wurtzite ZnO with Be on 25% of the cation sites, (0001) film at -1% biaxial strain, one quasi-random Zn36Be12O48 cell, uniform polarization reversal through the layered hexagonal structure / GGA-PBEsol (remark: the same calculation in r2SCAN+rVV10 missed its lab check; real films switch at far lower fields) / intrinsic Ec from the steepest slope of the path (forward): 33.8 MV/cm / intrinsic coercive field from the maximum slope of the switching path, backward: 35.0 MV/cm
ZrO₂:(La,W) in the polar Pca2₁ phase, on 12.5% and 6.25% of cation sites respectively, stress-free, single Zr₂₆La₄W₂O₆₄ special quasirandom structure, collective polarization reversal through the Pbcm intermediate with oxygen crossing the cation planes / r²SCAN+rVV10 (remark: this method missed its lab check; real films switch at far lower fields) / intrinsic Ec from the steepest slope of the path (forward): 14.6 MV/cm / intrinsic coercive field from the maximum slope of the switching path, backward: 17.5 MV/cm
wurtzite AlN with In on 4.17% of the cation sites and Gd on 4.17% of the cation sites, stress-free, one quasi-random Al44In2Gd2N48 cell, uniform polarization reversal through the layered hexagonal structure / r²SCAN+rVV10 (remark: this method missed its lab check; real films switch at far lower fields) / intrinsic Ec from the steepest slope of the path (forward): 31.9 MV/cm / intrinsic coercive field from the maximum slope of the switching path, backward: 31.4 MV/cm
polar orthorhombic (Pca21) HfO2 with La on 6.25% of the cation sites and H on 3.12% of the anion sites, stress-free, one quasi-random Hf30La2O62H2 cell, uniform polarization reversal through the tetragonal structure / DFT-LDA (remark: the same calculation in r2SCAN+rVV10 missed its lab check; the tetragonal structure is distorted; real films switch at far lower fields) / intrinsic Ec from the steepest slope of the path (forward): 17.4 MV/cm / intrinsic coercive field from the maximum slope of the switching path, backward: 11.4 MV/cm
wurtzite ZnO with 41.7% Ca on the cation sublattice, zero stress, one Zn₂₈Ca₂₀O₄₈ SQS supercell, coherent switching path through the planar layered-hexagonal structure / r²SCAN+rVV10 (remark: this method missed its lab check; real films switch at far lower fields) / intrinsic Ec from the steepest slope of the path (forward): 4.5 MV/cm / intrinsic coercive field from the maximum slope of the switching path, backward: 7.9 MV/cm
Nd-substituted polar orthorhombic HfO₂ with Nd on 6.25% of cation sites and 1.56% of the O sites vacant to compensate it, (111) film, 0% biaxial strain, Hf₃₀Nd₂O₆₃ SQS cell, homogeneous polarization switching via Pbcm with O crossing the cation planes / r²SCAN+rVV10 (remark: this method missed its lab check; real films switch at far lower fields) / intrinsic Ec from the steepest slope of the path (forward): 18.7 MV/cm / intrinsic coercive field from the maximum slope of the switching path, backward: 17.7 MV/cm